scandium gold telluride Sc7Au2Te2 in Imm2, orthorhombic, temperature: 300, mass of: Au, mass: 45.0 / Boltzmann equation in the hybrid HSE06, with Au's mass set to 45 (remark: without scattering by electrons; metallic, and in good metals electrons carry most of the heat; the lattice part leaves out scattering by electrons, so may be too high) / lattice thermal conductivity along b at 300 K by the Boltzmann equation in HSE06, with one element's mass changed 2.36 W/(m K) / lattice thermal conductivity along c at 300 K by the Boltzmann equation in HSE06, with one element's mass changed 1.93 W/(m K)
terbium gallium telluride Tb3GaTe2 in Immm, orthorhombic, temperature: 300, mass of: Ga, mass: 280.0 / Boltzmann equation in the hybrid HSE06, with Ga's mass set to 280 (remark: without scattering by electrons; metallic, and in good metals electrons carry most of the heat; the lattice part leaves out scattering by electrons, so may be too high) / lattice thermal conductivity along b at 300 K by the Boltzmann equation in HSE06, with one element's mass changed 13.18 W/(m K) / lattice thermal conductivity along c at 300 K by the Boltzmann equation in HSE06, with one element's mass changed 5.83 W/(m K)
V(PO4)F in C2/c, temperature: 300, mass of: V, mass: 200.0 / Boltzmann equation in the hybrid HSE06, with V's mass set to 200 (remark: without scattering by spins) / lattice thermal conductivity along b at 300 K by the Boltzmann equation in HSE06, with one element's mass changed 4.29 W/(m K) / lattice thermal conductivity along c at 300 K by the Boltzmann equation in HSE06, with one element's mass changed 10.79 W/(m K)
AsCrO6Sn in P42nm, tetragonal, temperature: 300, mass of: Sn, mass: 63.5 / Boltzmann equation in the hybrid HSE06, with Sn's mass set to 63.5 (remark: without scattering by spins) / lattice thermal conductivity along b at 300 K by the Boltzmann equation in HSE06, with one element's mass changed 31.14 W/(m K) / lattice thermal conductivity along c at 300 K by the Boltzmann equation in HSE06, with one element's mass changed 42.28 W/(m K)